First-principles data

BaSn2S3 (I4/mmm)
functional: DFT-HSE06
spectral reflectance at 589 nm: 41.87 %
589 nm refractive index: 4.446
k (589 nm): 0.966
193 nm refractive index: 1.605
k (193 nm): 1.206

Cu2Zn3 (R-3m)
functional: PET-MAD-S 1.6 (machine-learned potential)
frequency of the lowest Γ-point optical mode (negative values denote imaginary frequencies): 99.36 cm-1